Calculated properties

DD-RSH-CAM predicts that a Mo interstitial defect in rhombohedral YOF in R-3m (remark: a lower state may be missing; less sure for a partly filled d or f shell; the host's gap may be too wide; this method missed its lab check) has an ε(+3/+4) − Ev of 3.20 eV, an Ec − ε(+3/+4) of 5.33 eV, an ε(+2/+3) − Ev of 3.46 eV, an Ec − ε(+2/+3) of 5.07 eV, an ε(+1/+2) − Ev of 5.39 eV and an Ec − ε(+1/+2) of 3.14 eV.